Simulation summary

[r2SCAN+U+rVV10] RbNa2MnBr6 (No. 1): volume per atom = 30.8 Å^3/atom
[DFT (r2SCAN)] CaPtBi (No. 186): volume per atom = 24.0 Å^3/atom
[DFT (r2SCAN)] La6Mg2N (Fm-3m): volume per atom = 31.6 Å^3/atom
[DFT (r2SCAN)] ZrTi2Pd4As4 (No. 6): volume per atom = 17.2 Å^3/atom
[DFT (r2SCAN)] NbZnAl2 (I-4m2): volume per atom = 15.6 Å^3/atom
[DFT (r2SCAN)] ZrCu (P21/m): volume per atom = 17.4 Å^3/atom
[r2SCAN+rVV10] NH4(HBr)Br (No. 44): volume per atom = 15.7 Å^3/atom
[DFT (r2SCAN)] La5Ni2Ag (No. 140): volume per atom = 27.5 Å^3/atom